Calculated properties

Crystal; Symmetry; Functional; Result
Y2CrMnO6; P-6m2; r²SCAN; "density of states within about 0.2 eV of the Fermi energy 0.132 states/eV per atom; spin polarization around the Fermi energy 100 %; max. atomic spin moment ms 3.718 μ_B"
Co₄InP₁₀; R3m; PBE; "a-axis length 6.954 Å; cell parameter along the c axis 17.50 Å"